First-principles data

Crystal; Symmetry; Functional; Remark; Result
Na2Ni2FeO6; C2/m, #12; r2SCAN+U; -; volume 11 Å³ per atom
AgRhSe2; C2/m, #12; DFT-HSE06; -; "calculated least direct gap 1.03 eV; calculated band gap with spin-orbit coupling 0.73 eV"
ScTa3Fe8; R3m, #160; DFT-r2SCAN; -; formation energy -0.1 eV per atom
RbAl(SeO4)2; P-3, #147; r2SCAN shifted to the HSE06 gap; -; "refractive index at 589 nm (across c) 1.67; refractive index at 589 nm (along c) 1.65"
Ca2YSn9; P4/mmm; DFT-r2SCAN; -; volume 26 Å³ per atom
RbBiCdSe3; P21/m, #11; r2SCAN+rVV10; -; "nearest neighbours (Cd–Se) 2.63 Å; nearest neighbours (Bi–Se) 2.74 Å; nearest neighbours (Rb–Se) 3.45 Å"
C26H46O4; P-1, #2; r2SCAN+rVV10; -; electron effective mass 3.50 electron masses
La2MgSnN; P4/mmm, #123; DFT-r2SCAN; -; states at the Fermi level 0.48 per eV per atom
CsRbAu2ZrTe4; P2, #3; r2SCAN+rVV10 shifted to the HSE06 gap; -; "refractive index at long wavelengths 2.71; electronic permittivity 7.35; refractive index at 589 nm 3.27; birefringence at long wavelengths 0.080; birefringence at 589 nm 0.091; onset of direct absorption at 1 per μm 2.14 eV"
W2OF8; P2/c; r2SCAN+U+rVV10 shifted to the HSE06 gap; -; "refractive index at long wavelengths 1.88; electronic permittivity 3.54; refractive index at 589 nm 2.22; birefringence at long wavelengths 0.481; birefringence at 589 nm 1.103; onset of direct absorption at 1 per μm 2.08 eV"
La2Pt6P3; I41/amd; DFT-r2SCAN; -; "plasma frequency 3.18 eV; rms Fermi velocity 3.79 ×10⁵ m/s; resistivity times mean free path 20.0 ×10⁻¹⁶ Ω m²; lowest plasma frequency 1.10 eV; highest plasma frequency 3.82 eV; resistivity times mean free path along best axis 14.0 ×10⁻¹⁶ Ω m²"
Y2Nb3Si4; P21/c, #14; DFT-r2SCAN; -; "states at the Fermi level per eV per atom of its element (Y 4d) 0.49; states at the Fermi level per eV per atom of its element (Nb 4d) 0.83; states at the Fermi level per eV per atom of its element (Si 3p) 0.12"
Sc4As2PSe; P2/m, #10; DFT-r2SCAN; metallic, and in good metals electrons carry most of the heat; "bulk over shear modulus 1.44; longitudinal sound speed 6.31 km/s; transverse sound speed 3.79 km/s; mean sound speed 4.19 km/s; Debye temperature 459 K; minimum lattice thermal conductivity 1.0 W/(m K)"
Ba2GaAsN; P21/m, #11; r2SCAN+rVV10; -; resistivity times mean free path along worst axis 130 ×10⁻¹⁶ Ω m²
La2Zn4Al3Ge; P-4m2, #115; DFT-r2SCAN; -; volume 20 Å³ per atom
SrYPt4; F-43m, #216; DFT-r2SCAN; -; "elastic constant (C11) 215 GPa; elastic constant (C12) 123 GPa; elastic constant (C44) 69.6 GPa"